Simulation summary

## Sn4Cd2Te3S3 in Amm2
optB86b-vdW results
density of states within about 0.4 eV of the Fermi energy: 0.178 states/eV per atom

## La4 Pt4 Sr1, (100)-oriented film, about 10 Å thick (on the ordered crystal's own axes), with Sc for the outermost La
r2SCAN results
density of states within about 0.2 eV of the Fermi energy: 0.701 states/eV per atom

## AuCuF6 in R-3
r2SCAN results
length of lattice vector a: 5.263 Å
lattice parameter c: 13.78 Å
crystal density: 5.645 g/cm^3
mean NN distance: 1.954 Å
closest atom–atom distance: 1.946 Å

## Pt1 S4 Ti1 in P-3m1, Al at the Pt position (AlPt), 1 in 6
MACE-MPA-0+D3(BJ) (machine-learned potential) results
substitutional energy: -1.50 eV

## Au5 Cu2 Mn1 in Pbam, neutral Au antisite on the Cu site (AuCu), 32-atom cell
r2SCAN results
average outward displacement of the defect's nearest neighbors: 0.051 Å
max. displacement of host atoms: 0.130 Å

## Ge1 Sn1 Te2 in Pmc2_1, atomically thin sheet, 1 layer
r2SCAN+rVV10 results
mean NN distance: 2.794 Å
thickness between the outermost atoms: 2.928 Å
length of lattice vector a: 4.316 Å
b: 4.631 Å

## Ba2 Se3 in Cmc2_1, (010) facet, 8.8 Å film
PBEsol results
electron affinity χ: 3.81 eV

## Se8 V1 W3 in Pmm2, neutral W monovacancy (v(W)) (site 3 of 3), 24-atom cell
r2SCAN+D3(BJ) results
largest on-site spin moment: 0.869 μB

## O6 Pb2 Ru1 Ti1 in Pm
SCAN+rVV10 results
remark: doubtful: the gap is so narrow that the bands may be inverted
hole eff. mass (directional harmonic avg.): 1.916 mₑ

## Au3Zn7Cu in Cm
r2SCAN results
density of states within about 0.4 eV of the Fermi energy: 0.209 states/eV per atom
mixing energy relative to Au3Cu8 and Au3Zn8 in the C2/m structure: -29.17 meV atom⁻¹

## Cu2 Hf3 Rh1 in P4/mmm
PBEsol results
formation energy: -0.35 eV atom⁻¹

## L21 MnCo2Al, Sb at the Mn position (SbMn), 1 in 8
PBEsol results
length of lattice vector a: 5.670 Å
mean distance between the dopant and its 8 nearest neighbours: 2.490 Å
change in cell volume per atom: 2.449 %

## Ba1 Mg2 O8 P2 in R-3, As at the P position (AsP), 12.5% As
HSE06 results
length of lattice vector a: 4.865 Å
lattice parameter c: 23.53 Å
mean distance between the dopant and its 4 nearest neighbours: 1.684 Å
change in cell volume per atom: 1.033 %

## As3 Ga4 P1 in P3m1, neutral P antisite on the Ga site (PGa) (site 6 of 8), 48-atom cell, from the pure elements
PET-OMat-S (machine-learned potential) results
ΔEf: 2.30 eV

## Ga2 Hf6 Pd1 in P-62m
HSE06 results
density of states within about 0.4 eV of the Fermi energy: 0.613 states/eV per atom

## Ga3 Ir1 Ta2 in P6_3/mmc, neutral Ir monovacancy (VIr), 36-atom cell
r2SCAN results
remark: doubtful: the result may have an error that comes from the set-up or the analysis
average outward displacement of the defect's nearest neighbors: -0.207 Å

## MgSiO3 post-perovskite in Cmcm, Co substituting for Mg, 1 in 6
HSE06 results
calculated widest DOS gap near the Fermi level EF: 4.992 eV
calculated HOMO-LUMO energy gap ΔEHL: 4.992 eV
total spin moment per cell: 3 μB
largest on-site spin moment: 2.696 μB
observed: undoped MgSiO3 (enstatite, Pbca): band gap = 8.8 eV (300 K, normal-incidence specular reflectance)

## CoPt4Pd in P4/mmm
WC results
density of states within about 0.2 eV of the Fermi energy: 1.462 states/eV per atom
spin polarization around the Fermi energy: -11.47 %
largest on-site spin moment: 2.010 μB

## Cd2 Pb1 Se4 Zn1 in Cm, (010) facet, 4.2 Å film
LDA results
ionization energy: 5.68 eV

## Au1 Ni2 Se3 in P-3m1, Pd at the Ni position (PdNi) (6-fold site), 1 in 12
PBEsol results
density of states within about 0.4 eV of the Fermi energy: 0.380 states/eV per atom

## Mo1 Pt2 W1 in C2/m
AM05 results
remark: doubtful: it includes the strain energy of another functional's geometry
formation energy: -0.31 eV atom⁻¹

## Al1 Au1 Sr2 in R3m
PBEsol results
volume per atom: 34.3 Å3/atom

## Pd1 Si1 Zr1 in Pnma, neutral interstitial Ag atom (Ag(i)), 24-atom cell
HSE06 results
calculated HOMO-LUMO energy gap ΔEHL: 0.000 eV

## calcium nitride fluoride (Ca2NF) in Fd-3m
PBEsol results
formation energy: -2.11 eV atom⁻¹

## Au1 In2 Pd8 in C2/m, (100) facet, 13.4 Å film
vdW-DF-cx results
density of states within about 0.2 eV of the Fermi energy: 0.556 states/eV per atom

## C2 K1 O2 Rb1 in Cmcm
r2SCAN results
electron band mass: 0.64 mₑ

## PtNb2Te6 in C2/m, sheet, 2 layers
r2SCAN+rVV10 results
density of states within about 0.2 eV of the Fermi energy: 0.244 states/eV per atom

## β-W-type Nb3In, Re at the Nb position (ReNb), 1 in 24
r2SCAN results
density of states within about 0.4 eV of the Fermi energy: 1.180 states/eV per atom

## O12 Sr1 W4 in Im-3m, neutral interstitial H atom (H(i)), 34-atom cell
HSE12s results
remark: doubtful: the cell's symmetry or starting geometry may have kept it from a lower structure
density of states within about 0.4 eV of the Fermi energy: 0.195 states/eV per atom

## As in P-3m1, sheet, 2 layers
HSE06+D3(BJ) results
electron affinity χ: 3.95 eV

## BeO in Pm-3n, neutral O interstitial, 48-atom cell, O-rich
PBEsol results
ΔEf: 1.66 eV

## LaRhGe in I41md, (110) surface, 12.2 Å film
r2SCAN results
density of states within about 0.2 eV of the Fermi energy: 0.644 states/eV per atom